| Crystal | Symmetry | Functional | Remark | Formation energy from the elements [eV atom⁻¹] |
|---|---|---|---|---|
| GaNbZr | No. 129 | DFT (LDA) | doubtful: it includes the strain energy of another functional's geometry | -0.46 |